Calculated properties

compound & space group & system & functional & remark & result \\
\hline
L10 PtZn & P4/mmm & r2SCAN structure & LAK + Boltzmann transport with a constant relaxation time & the same calculation in r2SCAN missed its lab check on Hall coefficients for a constant mean free path & normal Hall coefficient at 295 K (low field along a, negative for n-type conduction) -0.178 ×10⁻¹⁰ m³/C; low-field ordinary R$_{H}$ (295 K, H ∥ c) 1.58 ×10⁻¹⁰ m³/C; orientationally averaged weak-field ordinary Hall coefficient at 295 K 0.409 ×10⁻¹⁰ m³/C \\
AsMgPt$_{5}$ & P4/mmm, tetragonal & crystal structure from r2SCAN & LAK + Boltzmann transport with a constant mean free path & the same calculation in r2SCAN missed its lab check & normal Hall coefficient at 295 K (low field along a, negative for n-type conduction) 4.98 ×10⁻¹⁰ m³/C; low-field ordinary R$_{H}$ (295 K, H ∥ c) 2.63 ×10⁻¹⁰ m³/C; orientationally averaged weak-field ordinary Hall coefficient at 295 K 4.20 ×10⁻¹⁰ m³/C \\
B2 HfRu & Pm$\bar{3}$m, cubic & - & r2SCAN + Boltzmann transport with electron-phonon scattering & this method missed its lab check on Hall coefficients for a constant mean free path & ordinary Hall effect (OHE) coefficient at 295 K (weak field, negative for electrons) 14.5 ×10⁻¹⁰ m³/C; 295 K carrier Hall mobility (phonon scattering only) 270 cm²/(V s) \\
B2 RuSi & - & crystal structure from r2SCAN & PBEsol + Boltzmann transport with a constant relaxation time & the same calculation in r2SCAN missed its lab check on Hall coefficients for a constant mean free path; the mean Hall coefficient's sign depends on the scattering that is assumed & ordinary Hall effect (OHE) coefficient at 295 K (weak field, negative for electrons) -1.34 ×10⁻¹⁰ m³/C \\
CsRh2As2 & I4/mmm & r2SCAN structure & LAK + Boltzmann transport with a constant mean free path & the same calculation in r2SCAN missed its lab check; so anisotropic that a polycrystal's value can lie far from the mean & normal Hall coefficient at 295 K (low field along a, negative for n-type conduction) -8.22 ×10⁻¹⁰ m³/C; low-field ordinary R$_{H}$ (295 K, H ∥ c) -9.02 ×10⁻¹⁰ m³/C; orientationally averaged weak-field ordinary Hall coefficient at 295 K -8.49 ×10⁻¹⁰ m³/C \\
NNi$_{2}$W$_{3}$ & P4$_{1}$32, cubic & crystal structure from r2SCAN & r2SCAN with spin–orbit coupling + Boltzmann transport with a constant mean free path & the same calculation in r2SCAN missed its lab check & ordinary Hall effect (OHE) coefficient at 295 K (weak field, negative for electrons) 2.02 ×10⁻¹⁰ m³/C \\
La3Al & Pm-3m & - & PBEsol + Boltzmann transport with electron-phonon scattering & the same calculation in r2SCAN missed its lab check on Hall coefficients for a constant mean free path; the lattice has imaginary phonons at 295 K in one or more functionals; the mean free path is too short for Boltzmann transport to be reliable; the phonons aren't converged & ordinary Hall effect (OHE) coefficient at 295 K (weak field, negative for electrons) -0.536 ×10⁻¹⁰ m³/C; 295 K carrier Hall mobility (phonon scattering only) 0.54 cm²/(V s) \\
NiAs-type IrSb & - & - & r2SCAN + Boltzmann transport with electron-phonon scattering & this method missed its lab check on Hall coefficients for a constant mean free path; the lattice has imaginary phonons at 295 K in one or more functionals & normal Hall coefficient at 295 K (low field along a, negative for n-type conduction) 0.818 ×10⁻¹⁰ m³/C; low-field ordinary R$_{H}$ (295 K, H ∥ c) 2.04 ×10⁻¹⁰ m³/C; orientationally averaged weak-field ordinary Hall coefficient at 295 K 1.23 ×10⁻¹⁰ m³/C; phonon-limited Hall mobility at 295 K from direction-averaged transport coefficients 5.4 cm²/(V s) \\